In3SnSi4O14 (P2) / r2SCAN meta-GGA / crystallographic density D_x: 4.97 g/cm3 / E_hull (compound itself excluded from the hull): 60 meV per atom / cohesive energy per atom: 5.56 eV/atom
rhombohedral magnesium nickel oxide Mg31NiO32 (R-3m, #166) / r²SCAN+U / crystallographic density D_x: 3.70 g/cm3 / E_hull (compound itself excluded from the hull): 2 meV per atom
monoclinic cesium barium iodide CsBa2I5 (P21/c, #14) / r²SCAN+rVV10 / crystallographic density D_x: 4.82 g/cm3 / E_hull (compound itself excluded from the hull): -18 meV per atom / cohesive energy per atom: 3.60 eV/atom; vs experimental value: density 4.8 g/cm³
rhombohedral cesium dysprosium sulfide CsDyS2 (R-3m, #166) / r²SCAN+rVV10 / crystallographic density D_x: 5.24 g/cm3 / E_hull (compound itself excluded from the hull): -150 meV per atom
InGaTe3Se2 (Cm) / r2SCAN meta-GGA / crystallographic density D_x: 5.11 g/cm3 / E_hull (compound itself excluded from the hull): 36 meV per atom / cohesive energy per atom: 2.85 eV/atom
tetragonal BeB2S4 (I-4, #82) / r2SCAN meta-GGA / crystallographic density D_x: 2.66 g/cm3 / E_hull (compound itself excluded from the hull): 33 meV per atom / cohesive energy per atom: 4.65 eV/atom
tetragonal CdSi7P2 (I-4m2, #119) / r²SCAN+rVV10 / crystallographic density D_x: 3.00 g/cm3 / E_hull (compound itself excluded from the hull): 53 meV per atom / cohesive energy per atom: 4.27 eV/atom
GeSi4Se6 (F-43m) / r2SCAN meta-GGA / crystallographic density D_x: 3.61 g/cm3 / E_hull (compound itself excluded from the hull): 46 meV per atom / cohesive energy per atom: 3.81 eV/atom
tetragonal intermetallic Cu3Be (P4/mmm, #123) / r2SCAN meta-GGA / crystallographic density D_x: 7.90 g/cm3 / E_hull (compound itself excluded from the hull): 11 meV per atom / cohesive energy per atom: 3.92 eV/atom / DOS at the Fermi level: 0.27 per eV per atom
orthorhombic praseodymium zinc germanide Pr2ZnGe4 (Pnma, #62) / DFT (PBEsol) / crystallographic density D_x: 7.16 g/cm3 / DOS at the Fermi level: 0.27 per eV per atom
orthorhombic Zr3GeC (Cmcm, #63) / r2SCAN meta-GGA / crystallographic density D_x: 6.79 g/cm3 / E_hull (compound itself excluded from the hull): 0 meV per atom / cohesive energy per atom: 6.62 eV/atom / DOS at the Fermi level: 0.49 per eV per atom
trigonal strontium yttrium nitride Sr2YN2 (P-3m1, #164) / r2SCAN meta-GGA / crystallographic density D_x: 4.31 g/cm3 / E_hull (compound itself excluded from the hull): 62 meV per atom / cohesive energy per atom: 4.59 eV/atom / DOS at the Fermi level: 0.15 per eV per atom
LiBa2C3F (P4/mbm) / r2SCAN meta-GGA / crystallographic density D_x: 4.63 g/cm3 / E_hull (compound itself excluded from the hull): 13 meV per atom / cohesive energy per atom: 5.19 eV/atom
CoRh2O4 (Pnma) / r²SCAN+U / crystallographic density D_x: 7.19 g/cm3 / E_hull (compound itself excluded from the hull): 99 meV per atom
Y5As3 (P63/mcm) / r2SCAN meta-GGA / crystallographic density D_x: 5.80 g/cm3 / E_hull (compound itself excluded from the hull): 105 meV per atom / cohesive energy per atom: 4.91 eV/atom / DOS at the Fermi level: 0.67 per eV per atom
cubic intermetallic LiYPt2 (Fm-3m, #225) / r2SCAN meta-GGA / crystallographic density D_x: 11.29 g/cm3 / E_hull (compound itself excluded from the hull): 80 meV per atom / cohesive energy per atom: 5.20 eV/atom / DOS at the Fermi level: 0.27 per eV per atom